DFT results

Q: What does DFT-r2SCAN give for AlBN2 in P3m1 (+3% biaxial strain in the (0001) plane) (remark: doubtful)?
A: The mean electron mass is 0.89 electron masses.

Q: What does DFT-PBE give for the hafnium zirconium oxide HfZr3O8 in Amm2, no. 38 (+1.5% [100] uniaxial strain, lateral dimensions fixed)?
A: The mean electron mass is 0.82 electron masses.

Q: What does DFT-r2SCAN give for LiBS2 in P3m1 (remark: doubtful: the k-points may have missed a band edge, or a crossing of bands)?
A: The mean electron mass is 0.40 electron masses.

Task: estimate the DFT-PBE result for cubic perovskite KZnF3.
Answer: mean electron mass 0.45 electron masses